DFT results

According to r2SCAN, pyrochlore Ca2Sb2O7 has a Ca-projected mean phonon frequency of 214 cm^-1, a Sb-projected mean phonon frequency of 249 cm^-1 and an O-projected mean phonon frequency of 453 cm^-1.

At the r2SCAN level, TlBi3F10 (Fm-3m) shows a Tl-projected mean phonon frequency of 40 cm^-1, a Bi-projected mean phonon frequency of 111 cm^-1 and a F-projected mean phonon frequency of 221 cm^-1.

At the r2SCAN+rVV10 level, ZnAl2Te2Se2 (P1) shows a Zn-projected mean phonon frequency of 139 cm^-1, an Al-projected mean phonon frequency of 297 cm^-1, a Te-projected mean phonon frequency of 110 cm^-1 and a Se-projected mean phonon frequency of 146 cm^-1.

At the r2SCAN level, TiCuGe (Pnma) shows a Ti-projected mean phonon frequency of 210 cm^-1, a Cu-projected mean phonon frequency of 168 cm^-1 and a Ge-projected mean phonon frequency of 195 cm^-1.